DFT results

When ordered Sn0.5Ge0.5InP2 (Fmm2, No. 42) (+3% biaxial strain parallel to (001), zero out-of-plane strain) is calculated with HSE06 hybrid DFT, the computed band gap is 0.00 eV.
We ran DFT (PBEsol) on CdCu2O3 (Cmmm) and found that its E_form is -0.64 eV atom⁻¹.
When Cd3Zn5S6Se2 (P3m1) is calculated with Stillinger-Weber (force field), the elastic tensor component C44 is 30.86 GPa, the Poisson's ratio (Voigt–Reuss–Hill average) is 0.303, the speed of sound (longitudinal, polycrystalline) is 5.142 km/s, the S-wave velocity of the polycrystalline material is 2.732 km/s and the Θ_D (elastic) is 323.1 K.
When ZrPd2Si3 (I4/mmm, No. 139) is calculated with MACE-MPA-0 (machine-learned potential), the volume per atom is 16.4 Å³ per atom.
We ran evGW0@r2SCAN on TiSeHBr (R3m, No. 160) and found that its computed band gap is 2.19 eV.
When CoNiGe2 (P21/m, No. 11) is calculated with PET-OMat-S (machine-learned potential), the E_form is -0.16 eV atom⁻¹.
When FePdNi (Amm2, No. 38) is calculated with r2SCAN meta-GGA (remark: doubtful: it includes the strain energy of another functional's geometry), the E_form is -0.08 eV atom⁻¹.
When BaNa2GeSSe3 (Cmc21, No. 36) is calculated with PET-OMAD-S (machine-learned potential), the bulk modulus K is 22 GPa.